{"compound": "triclinic C₁₂H₁₀Cl₂N₂Zn", "space_group": "P1̄, triclinic", "method": "r2SCAN+rVV10", "atomic volume [Å^3/atom]": 11}
{"compound": "MgNi2O4", "space_group": "Cm", "method": "r2SCAN+U", "atomic volume [Å^3/atom]": 10}
{"compound": "Cm(NO3)(OH)2", "space_group": "P21", "method": "r2SCAN+rVV10", "atomic volume [Å^3/atom]": 10}
{"compound": "LaCoN3", "space_group": "P-1", "method": "r2SCAN", "atomic volume [Å^3/atom]": 14}
{"compound": "SrPb2Se3", "space_group": "Immm", "method": "r2SCAN+rVV10", "atomic volume [Å^3/atom]": 30}
{"compound": "cubic MgAgZn₄", "space_group": "F4̄3m, cubic", "method": "r2SCAN", "atomic volume [Å^3/atom]": 15}
{"compound": "orthorhombic Y₂Pd₃", "space_group": "Immm, orthorhombic", "method": "r2SCAN", "atomic volume [Å^3/atom]": 21}
{"compound": "rhombohedral Ti₃Mo₃Sb₂", "space_group": "R32, rhombohedral", "method": "r2SCAN", "atomic volume [Å^3/atom]": 17}
{"compound": "trigonal LaCrTiO₆", "space_group": "P3̄1c, trigonal", "method": "r2SCAN+U", "atomic volume [Å^3/atom]": 13}
{"compound": "monoclinic Tl₃HoSc₂Te₆", "space_group": "C2/m, monoclinic", "method": "r2SCAN+rVV10", "atomic volume [Å^3/atom]": 32}
{"compound": "Ba6PdPtAu2", "space_group": "R3", "method": "r2SCAN", "atomic volume [Å^3/atom]": 42}
{"compound": "orthorhombic YPd₂In₃", "space_group": "Immm, orthorhombic", "method": "r2SCAN", "atomic volume [Å^3/atom]": 22}
{"compound": "tetragonal SrAgAl₆", "space_group": "P4/mmm, tetragonal", "method": "r2SCAN", "atomic volume [Å^3/atom]": 21}
{"compound": "Tl2PuO2F4", "space_group": "C2/m", "method": "r2SCAN+U", "atomic volume [Å^3/atom]": 18}
{"compound": "hexagonal CaNi₆Ge₄", "space_group": "P6̄m2, hexagonal", "method": "r2SCAN", "atomic volume [Å^3/atom]": 13}
{"compound": "tetragonal La₂Ir₃PtGe₄", "space_group": "P4̄m2, tetragonal", "method": "r2SCAN", "atomic volume [Å^3/atom]": 19}